Simulation summary

r²SCAN run on MgSc2Zr4O12 (space group P-1, #2) finished: G = 81 GPa, Young's modulus = 212 GPa
r²SCAN run on Zn3Mn9O16 (space group P-4m2), (001) surface (remark: may be polar) finished: surface energy = 1.09 J m-2
r²SCAN+rVV10 run on LiSc3Pt4(110) slab (space group P4/mmm, #123) finished: work function φ = 3.92 eV
r²SCAN run on AgTaS3 (space group Cmcm, #63) finished: G = 39 GPa, Young's modulus = 102 GPa
r²SCAN run on SrCaAl4 (space group F-43m, #216) finished: cell volume per atom = 22.4 Å³/atom
r²SCAN+rVV10 run on Ti4CN3 (space group R-3m) finished: G = 210 GPa, Young's modulus = 508 GPa
an optimally tuned hybrid (PBE-based) run on YInS3 (space group P21/m, #11) finished: tuned short-range Hartree–Fock exchange fraction = 32.5 %, second central moment of the Wannier function used in the tuning procedure = 2.10 Å²
r²SCAN run on TmZnAl (space group P63/mmc) finished: bulk modulus K = 80 GPa